DFT results

Compound; Space group; System; Functional; Remark; Workfunction [eV]; measured
Co2RhAl; No. 47; (110) face, film thickness 8.4 Å; PBEsol; -; 4.91; -
2H-silver; -; (11-20) face, film thickness 4.4 Å; rev-vdW-DF2; -; 4.58; Ag (phase not stated): work function 4.26 eV (relatively uncertain value, photoemission)
PdTa2Se6; -; freestanding sheet; optB88-vdW; -; 5.20; -
Nb2CN; No. 59; (001) face, film thickness 12.5 Å; PBEsol; -; 3.48; -
WMoN2; Imm2; (100) surface, 8.6 Å film; r²SCAN+rVV10; -; 4.53; -
WIrO4; P-421m; (100) surface, 6.9 Å film; LDA; -; 5.55; -
YLaSb2; No. 166; (11-20) face, film thickness 6.8 Å; PBE; -; 3.68; -
Sn2CuCo; No. 164; (11-20) face, film thickness 4.0 Å; r²SCAN; -; 4.62; -
Ti2Nb5; C2/m; (110) surface, 9.0 Å film; PBE; -; 4.15; -
AlGa2AsSb2; No. 44; (010) face, film thickness 6.4 Å; PBEsol; doubtful; 4.75; -
CaMg2Bi2; -; (11-20) film, about 10 Å thick, with N for the outermost Bi; PBE; -; 2.75; -
beta-MoSi2; P6222; (0001) surface, 8.8 Å film; PBE; -; 4.16; MoSi2 (I4/mmm): work function 4.5 eV (approximate mid-value of reported values)
IrPtSi2; No. 31; (100) face, film thickness 3.5 Å; revPBE; -; 4.61; -
VSeTe; No. 164; freestanding sheet, thickness of 3 layers; r²SCAN; doubtful; 5.37; -
CoFe3; No. 65; (010) face, film thickness 6.0 Å; PBEsol; -; 4.12; -
NiPd; No. 12; (001) face, film thickness 8.6 Å; PBEsol; -; 4.99; -
FeMgB4; No. 191; (11-20) face, film thickness 7.5 Å; PBE; -; 4.27; -
Fe2P-type Pt2Ge; No. 189; (10-10) face, film thickness 17.8 Å; PBE; -; 5.00; -
PbTaS2; No. 194; (11-20) face, film thickness 4.9 Å; r²SCAN+rVV10; -; 4.26; -
FeCo; No. 65; (010) face, film thickness 11.9 Å; PBEsol; -; 5.02; -
AuPd; No. 221; (110) face, film thickness 13.7 Å; rev-vdW-DF2; -; 5.55; -
Ag2CuSn; P21/m; (010) surface, 9.1 Å film; PBEsol; -; 4.53; -
Nb2Ta3C5; No. 71; (010) face, film thickness 8.9 Å; PBE; -; 3.72; -
In; -; (111) film, about 8 Å thick; PBE; -; 3.83; -